Calculated properties

cubic MgNi$_{4}$Rh intermetallic [F$\bar{4}$3m, #216]
functional: r2SCAN
wavelength of the dip in reflectivity: 580 nm
reflectivity at the dip wavelength: 57 %

LiNdTiO4 [P4/nmm]
functional: r2SCAN
Ti quadrupolar coupling constant C$_{Q}$ (absolute value): 18.2 MHz
highest nuclear quadrupole resonance frequency of titanium: 3.89 MHz